1. amorphous SiO2 surface with 4.1 OH groups per square nanometer, reaction O-H* + O-P(NMe2)2* → (O)2P(NMe2)* + HNMe2 (later ligand exchange; following O-H* + P(NMe2)3 → O-P(NMe2)2* + HNMe2; the grafted P is bonded to one O of the surface), 1.45 nm² surface cell: r2SCAN+rVV10 (remark: one patch of a glass that a learned potential made) top of the slab's occupied states referenced to vacuum before the step -5.68 eV, vacuum-referenced LUMO level of the slab prior to the reaction -1.12 eV, outward dipole moment of the cell at the transition state relative to the unreacted surface 0.18 e Å